DFT results

| compound | space group | method | result |
|---|---|---|---|
| Rb4ThMo4O16 | C2/c | r²SCAN | m_e*[010] 7.1 m_0; electron effective mass along [001] 17 m_0 |
| Mg4AuZn | I422 | r²SCAN | N_5d(E_F) of Au in states/(eV·Au atom) 0.042; N_3d(E_F) of Zn in states/(eV·Zn atom) 0.006 |
| La3Mg3IrAu2 | P-62m | r²SCAN | average volume per atom 24.6 Å³ per atom |
| Ni6ZnSn | P-6m2 | r²SCAN | slope of ln(magnetic moment) vs. ln(volume) 2.05; hydrostatic bulk modulus 183 GPa |
| SbAs2 | C2/m | r2SCAN+rVV10 | real permittivity ε′ at 633 nm 6.0; imaginary dielectric function ε_2(633 nm) 29 |
| Ta2Cr3Cu | P6_3/mmc | r²SCAN | C11 272 GPa; C12 135 GPa; C13 135 GPa; C33 408 GPa; C44 83.4 GPa |
| C10H4O2S2 | P21/c | r2SCAN+rVV10 | average volume per atom 11.4 Å³ per atom |
| ordered MgGa0.8Al0.2 | P4/mmm | r²SCAN | real permittivity ε′ at 633 nm -16; imaginary dielectric function ε_2(633 nm) 27 |